Computed values

Q: What does DFT-r2SCAN give for In2GeSiO7 [Cm]?
A: The theoretical E_gap is 3.12 eV.

Task: estimate the WC result for Ag3Cu3Al2 [Pm, #6].
Answer: theoretical E_gap 0.00 eV

Q: What does GW (G0W0 from PBEsol) give for 2H-copper scandium oxide [P63/mmc, #194]?
A: The theoretical E_gap is 3.51 eV.
Experimentally, CuScO2 (phase not stated) has an optical gap of 3.3 eV.

Task: estimate the DFT (LDA) result for ordered Cd0.5Zn0.5S [P-4m2, #115].
Answer: theoretical E_gap 1.05 eV

Task: estimate the DFT-r2SCAN result for TaVS5 [Pm, #6] (at 1.5 GPa).
Answer: theoretical E_gap 0.00 eV

Task: estimate the GFN1-xTB (tight binding) result for ordered Ge0.5Si2.5N4 [Pm, #6] (biaxially strained by -0.8% in the (001) plane).
Answer: theoretical E_gap 3.97 eV

Task: estimate the HSE03 result for TiSiO4 [Cmmm] (-2.25% biaxial strain in the (010) plane, other dimensions held).
Answer: theoretical E_gap 2.40 eV

Task: estimate the BLYP result for CdZnTe2 [I-42d].
Answer: theoretical E_gap 0.91 eV

Task: estimate the DFT-r2SCAN result for Ti3SiO4 [Imm2, #44].
Answer: theoretical E_gap 0.00 eV

Task: estimate the GLLB-SC result for CdSnO2 [P4/nmm].
Answer: theoretical E_gap 1.77 eV

Task: estimate the r²SCAN+D3(BJ) result for Ag5In4Sn [Cm, #8] (biaxially strained by +2% in the (010) plane).
Answer: theoretical E_gap 0.00 eV

Q: What does DFT-HSE06 give for cubic perovskite potassium nickel trifluoride (biaxially strained by +0.8% in the (001) plane) (remark: doubtful)?
A: The theoretical E_gap is 0.00 eV.
Measurements on unstrained KNiF3 (cubic perovskite, Pm-3m) find a band gap of 6.2 eV (approximate value).

Q: What does HSE06@PBE give for indium phosphide (InP) (biaxially strained by +1% in the (001) plane)?
A: The theoretical E_gap is 0.95 eV.
Experiment gives unstrained InP (F-43m) a band gap of 1.34 eV (298 K).

Task: estimate the HSE06@PBE result for ordered LiTa0.5Nb0.5O3 [R3, #146] (-1% uniaxial strain parallel to [0001]).
Answer: theoretical E_gap 5.48 eV

Q: What does GW (G0W0 from PBE) give for anatase-type zirconia?
A: The theoretical E_gap is 5.65 eV.
Experimentally, ZrO2 (phase not stated) has a band gap of 5.8 eV.

Task: estimate the PBE+D3 result for Bi3As5 [R3m, #160] (at 3 GPa).
Answer: theoretical E_gap 0.00 eV